1. Be2SnSiAs4 (I-4), +1.6% biaxial strain in the (110) plane: r2SCAN+rVV10 theoretical direct gap Eg,dir 1.199 eV
2. tetragonal In4AsPSb2 (I-4, No. 82): HSE06 hybrid DFT theoretical direct gap Eg,dir 0.487 eV